With RPBE-D3//r2SCAN+rVV10, we obtain for O2 adsorbed on bare amorphous HfO2 (coverage 0.84 per nm², intact) (remark: not checked against measurements; one small patch, and a learned potential made the glass) an adsorption energy (negative if bound) of -0.13 eV.
Calculations on the reaction Cu(PMe3)* + PMe3(g) → Cu(PMe3)2* at a top Cu atom (originally bonded to 3 Cl) on (110)-oriented CuCl surface (cell area 1.60 nm²) with HSE06-D3(BJ)//r2SCAN+rVV10 (remark: not checked against measurements; a state may be metastable; the whole slab distorted, so it may not be the real surface) yield a ligand uptake energy (negative = exothermic) of -1.19 eV.
Calculations on Mn adatom on a freestanding 2H-MoS2 monolayer with r2SCAN+rVV10 yield a stable charge state at midgap Fermi level of 1 e.
Calculations on an O atom (bonded to 1 P at 1.61 Å and 1 Si at 1.63 Å with an angle of 153°; bonded to the added P; 1.8 Å into the amorphous SiO2 from the interface) at a Si dangling bond (backed by two O and one Si) with P in place of the Si (charge 0; 1.5 Å into the amorphous SiO2 from the interface) in a stack of SiO2 on Si(110) with HSE06 hybrid DFT (remark: one small model of the interface) yield an IAO partial charge on O in the ground state of -0.87 e.
Calculations on *RuCl4 → *RuCl3 + *Cl on Ru(0001) predosed with oxygen to 9.8 atoms nm⁻² (A = 1.02 nm²) with optB88-vdW//rev-vdW-DF2 (remark: the same calculation in rev-vdW-DF2 missed its lab check on clean surfaces' barriers) yield a barrier height from the adsorbed reactant to the transition state of 0.43 eV, a transition-state energy referenced to the vapor-phase reactant of -2.10 eV and a TS energy shift, covered minus clean surface, gas-referenced of 3.67 eV.
With r2SCAN meta-GGA, we obtain for a near-interface oxygen interstitial in SiO2/4H-SiC(11-20) (depth 0.0 Å in amorphous SiO2 measured from interface 1, bonds to 3 Si in the +2 charge state and to 2 Si in the -2 state, Fermi energy at the VBM of 4H-SiC, referenced to molecular O2) (remark: one site in one model; not checked against measurements) a formation energy of the defect with charge q = 0 of -0.93 eV.
Calculations on the reaction O-AlMeCl* + H2O2 → O-AlCl(OMe)* + H2O (oxidant's insertion; following O-H* + AlMe2Cl → O-AlMeCl* + CH4; the grafted Al is bonded to one O and one OH of the surface) on hydroxylated α-cristobalite SiO2(101) (single silanols, 4.9 OH/nm²) (simulation cell of area 1.63 nm²) with r2SCAN+rVV10 yield a d_Al–O (newly formed bond, final state) of 1.69 Å and a d_C–O (newly formed bond, final state) of 1.41 Å.
Calculations on the reaction Al(CH3)3Cl* + MoCl4* → Al(CH3)2Cl* + Mo(CH3)Cl4* on Mo(111) with r2SCAN+rVV10//rev-vdW-DF2 (remark: this method puts whole depositions too far uphill) yield a reaction energy for separately adsorbed reactants and products of -1.80 eV.
With HSE06+D3(BJ)//r2SCAN+rVV10, we obtain for a 6-atom Nb cluster on the bare MgO(100) surface (prior to any reaction with the substrate) (remark: the same calculation in r2SCAN+rVV10 missed its lab check) an energy of the non-flat (heaped or upright) geometry referenced to the flat-lying geometry of -0.88 eV.
Calculations on an O atom (bonded to 3 In and 1 Zn; 2.69 Å from the defect) at two interstitial H from a split H2 (charge 0; as one H on metal and a hydroxyl; the metals nearest to either H are In at 1.8 Å, Zn at 2.3 Å, Zn at 2.4 Å, In at 2.8 Å and In at 2.8 Å) in non-crystalline In-Zn oxide of metal composition In:Zn = 5:1 with LAK on r2SCAN geometries (remark: such values missed their lab check; a learned potential made the glass; the sign means little, as η is near 1) yield an oxygen-17 quadrupolar coupling C_Q of -2.26 MHz.
Calculations on a kink in the A-type step on the (111) surface of metallic rhodium in Fm-3m, No. 225 (derived from the unreconstructed high-index (15 13 23) face with one kink every 12.0 Å and 8.7 Å wide terraces) with RPBE on rescaled PBEsol geometries (remark: the same calculation in r2SCAN+rVV10 missed its lab check; not converged with the slab's thickness or the k-mesh) yield a kink energy of 181 meV, an estimated mean kink–kink distance for noninteracting thermal kinks at T = 25 °C of 150 nm, an estimated mean kink–kink distance for noninteracting thermal kinks at T = 200 °C of 12 nm and an estimated mean kink–kink distance for noninteracting thermal kinks at T = 400 °C of 3.3 nm.
Calculations on the reaction O(surface) + 1/2 S2(g) → S(surface) + 1/2 O2(g) on initially bare rutile SnO2(110), after replacing 7.0 O per nm² by S (cell area 1.29 nm²) with rev-vdW-DF2//r2SCAN+rVV10 (remark: not checked against measurements; sensitive to the slab's thickness) yield an average reaction energy from zero to this coverage of 1.21 eV.
With HSE06 hybrid DFT, we obtain for tetragonal (P42/nmc) HfO2 with La on 3.12% of the cation sites and P on 3.12% of the cation sites (stress-free, one quasi-random Hf30LaPO64 cell) (remark: not checked against measurements; the tetragonal cell is distorted, and is tetragonal only on average) a shortest axis of the pseudocubic unit cell of 5.085 Å, an intermediate pseudocubic lattice parameter of 5.089 Å and a long-axis lattice parameter of the pseudocubic cell of 5.212 Å.
With r2SCAN-D4//ωB97X-D3(BJ), we obtain for the gas-phase dissociative electron attachment e⁻ + SeH(NEt2) → Se(NEt2) + H⁻ (remark: not checked against measurements) a thermodynamic threshold (T = 0 K) of 1.91 eV.
With r2SCAN+rVV10//rev-vdW-DF2, we obtain for SiH3CH3* → SiH2CH3* + H* on Co/Si-terminated CoSi(100) with 1.3 iPr-amd per nm² (1.56 nm² cell, iPr-amd: N,N'-diisopropylacetamidinate) (remark: the same calculation in rev-vdW-DF2 missed its lab check on clean surfaces' barriers; it may split as it lands; the slab's lower magnetic state isn't used) a barrier height from the adsorbed reactant to the transition state of 0.21 eV.
With ωB97M-V//ωB97X-D3(BJ), we obtain for gaseous BH(NiPr2) (name: (diisopropylamido)hydridoboron) (remark: not checked against measurements) an AIE of 5.69 eV.
With HSE06 hybrid DFT, we obtain for near-interfacial V_O in an amorphous ZrO2/Al2O3 bilayer, both layers amorphous (0.6 Å into the a-ZrO2 from interface 1) (remark: one site in one model; a lower structure may be missing; this method missed its lab check) a +2/+1 trap level above the valence band edge of amorphous ZrO2 of 4.00 eV.
Calculations on N at a vacancy of Ni near Ni on Si's site in nickel monosilicide in Pnma, No. 62 with r2SCAN + defect scattering theory (remark: not checked against measurements; another form has nearly the same energy) yield a direction-averaged residual resistivity per atomic percent in the dilute limit of 34.6 μΩ cm per at.%, an a-axis residual resistivity per atomic percent in the dilute limit of 25.6 μΩ cm per at.%, a dρ_0,b/dc (c → 0) of 32.4 μΩ cm per at.% and a dilute-limit defect resistivity per at.% for current along c of 45.7 μΩ cm per at.%.
Calculations on the etch step (*N)3SiF + Cl(g) → (*N)2SiClF + *N• (Cl• breaking the Si-N back bond, from the Si side) on amorphous Si3N4 terminated with 4.3 F atoms and 4.3 NH groups per nm² (Si centre, initial bonds to F/N/N/N of 1.58/1.73/1.77/1.80 Å, 1.80 Å bond ruptured, surface supercell of 1.16 nm²) with r2SCAN+rVV10 (remark: one patch of a glass that a learned potential made; one site of one small amorphous model; the surface is metastable, as it has a lower form; so low a frequency is only rough) yield a lower bound on the magnitude of the TS imaginary frequency of 184 cm^-1.
With r2SCAN+rVV10 with HSE06 band edges, we obtain for a gold-on-hafnium substitution in 1T-hafnium(IV) sulfide in P-3m1, No. 164 (dopant-favourable growth limit, (Δμ_Au, Δμ_Hf) = (-0.03, -5.1) eV with respect to the elements) (remark: not checked against measurements) a formation energy E_f of the defect with charge +1 for a Fermi level at the top of the valence band of 1.28 eV, a formation energy E_f of the defect with charge 0 for a Fermi level at the top of the valence band of 1.88 eV, a formation energy E_f of the defect with charge -1 for a Fermi level at the top of the valence band of 2.59 eV and a formation energy with the Fermi level at midgap of 1.66 eV.
Calculations on an N vacancy in the near-interface region of a SiO2/Si3N4 heterostructure (1.8 Å into the a-Si3N4 from interface 1) with HISS (remark: one site in one model; the defect moves or rebonds away from this site; the same calculation in HSE06 missed its lab check) yield a +1/-1 trap level above the valence band edge of amorphous Si3N4 of 3.01 eV.
With harmonic transition-state theory on rev-vdW-DF2, we obtain for the elementary step Pt(PF3)* → PF3* + Pt* on an Si-terminated PtSi(011) slab (lattice setting b < a < c) carrying 10.1 preadsorbed Si per nm² (A = 1.58 nm²) (remark: this method missed its lab check on clean surfaces' barriers; the saddle has no imaginary mode on a rigid slab) a log10 k_f(200 °C) in s⁻¹ of -1.1, a log10 k_f(300 °C) in s⁻¹ of 1.5 and a log10 k_f(400 °C) in s⁻¹ of 3.3.
Calculations on an N atom (bonded to 2 C and Zr, and to Al of the surface) of intact adsorbed Zr(NEtMe)4 on amorphous Al2O3 with 7.2 OH groups/nm² (surface concentration Γ = 0.45 nm⁻²) with HSE06 ΔSCF on r2SCAN+rVV10 geometries (remark: not checked against measurements; one small patch, and a learned potential made the glass; the surface is metastable, as it has a lower form; at best metastable, as a reacted form is lower; a bond of the surface opens) yield a ΔE_B(N 1s) relative to N bound to 2 C and Zr in TEMAZr vapor of 0.78 eV.
With binary-encounter-Bethe (BEB) theory on G0W0 levels//ωB97X-D3(BJ), we obtain for gaseous MnBr(CO) (name: bromo(carbonyl)manganese) (remark: not checked against measurements) a total electron impact ionisation cross-section at 8 eV of 0.0404 Å², a total electron impact ionisation cross-section at 10 eV of 0.194 Å², a total electron impact ionisation cross-section at 12 eV of 0.942 Å², a total electron impact ionisation cross-section at 15 eV of 2.41 Å², a total electron impact ionisation cross-section at 20 eV of 4.69 Å² and a total electron impact ionisation cross-section at 30 eV of 7.88 Å².
Calculations on Mg on B's site next to Mg on B's site in BN in F-43m (charge -1, spin 1/2, about C2v symmetry, nucleus: B with 4 N at 1.46 to 1.60 Å, 1.46 Å from the atom with the most spin, mean of 2 alike) with r2SCAN on HSE06 geometries (remark: in a test radical the isotropic part was over 25% off the all-electron value) yield a ¹¹B Fermi contact term A_iso of -19.9 MHz and an axial part b of the boron-11 hyperfine tensor (where A∥ = a + 2b) of 1.83 MHz.
With HSE06 on r2SCAN geometries, we obtain for an O atom (bonded to 1 In and 2 Ga; 2.53 Å from the defect) at an O vacancy holding one H (charge +1; as H on metal; the missing O was bonded to 3 Ga; nearest metals Ga at 1.7 Å, Ga at 1.9 Å, Ga at 2.4 Å, Ga at 3.6 Å and Ga at 3.8 Å) in a-InGaZnO (In:Ga:Zn = 1:4:1) (remark: such values missed their lab check; a learned potential made the glass) an oxygen-17 quadrupolar coupling C_Q of 5.62 MHz.
Calculations on the transition state of the gas-phase oxidative addition CuCp + CH3CH2I → Cu(C2H5)CpI (singlet path) with ωB97X-D3(BJ) yield a d(C–I) of the breaking bond of 2.45 Å, a breaking-bond C-I MBO of 0.62, a length of the developing copper–carbon bond of 2.16 Å, a Mayer bond order of the forming Cu-C bond of 0.43, a length of the developing copper–iodine bond of 2.42 Å and a Mayer bond order of the forming Cu-I bond of 0.69.
With transition-state theory with Eckart tunneling on ωB97M-V//ωB97X-D3(BJ), we obtain for the gas-phase abstraction Al(CH3CH(CH3)O)(CH3)2 + F → Al(CH3C(CH3)O)(CH3)2 + HF (remark: in ωB97M-V at 300 °C it's limited by collisions, so only an upper bound; overstated, as the saddle lies below the reactants; the pair may be trapped as a complex) a log10 of the ratio of reaction rate to collision rate at 100 °C in the high-pressure limit of 0.0, a log10 of the ratio of reaction rate to collision rate at 200 °C in the high-pressure limit of 0.0, a log10 of the ratio of reaction rate to collision rate at 300 °C in the high-pressure limit of 0.0 and a log10 of the ratio of reaction rate to collision rate at 400 °C in the high-pressure limit of 0.0.
Calculations on barium zirconium oxide in Pm-3m, No. 221 (cubic perovskite phase, loaded in tension along [100] under uniaxial-stress conditions) with r2SCAN meta-GGA (remark: past the first instability in r2SCAN) yield a minimum Zr–O distance at maximum stress among atoms that are neighbors in the unstrained crystal of 2.03 Å, a maximum Zr–O bond length at peak stress (bonds as defined in the unstrained crystal) of 2.58 Å, a minimum Ba–O distance at maximum stress among atoms that are neighbors in the unstrained crystal of 2.88 Å and a maximum Ba–O bond length at peak stress (bonds as defined in the unstrained crystal) of 3.28 Å.
Calculations on a shorted metal-ferroelectric-metal structure of Pca2_1 Hf0.5Zr0.5O2(001) with Ti-terminated TiN(111) as top and bottom electrodes (8 cation planes thick, ordered alloy, rock-salt TiN strained to fit the film, abrupt single-domain model, polarization counted from cubic fluorite, with Zr in place of all the outermost cations at its top interface, at the bottom electrode) with r2SCAN+rVV10 (remark: this method missed its lab check; includes any change in the interface's bonding) yield an effective screening length of 0.043 Å.
With HSE06-D3(BJ)//r2SCAN+rVV10, we obtain for the reaction N-AlMeCl* + H → N-AlMe* + HCl (ligand's removal by a hydrogen atom; following N-H* + AlMe2Cl → N-AlMeCl* + CH4; the grafted Al is bonded to one N and one NH2 of the surface) on AlN(10-10), with one NH2 on each top Al and one H on each top N (0.93 nm² cell) (remark: not checked against measurements) an adsorption energy E_ads of the reactant (negative = exothermic) of 0.03 eV, a ΔE_rxn (separated reactants → separated products) of 1.06 eV and a ΔE_rxn from separated reactants to products still adsorbed on the surface of 1.42 eV.
With r2SCAN with HSE06 band edges, we obtain for Rh on W's site in WO3 in P21/c (remark: such peaks were too low in GaN) a peak photon energy emitted if electron capture by the 0 charge state is radiative of 1.13 eV.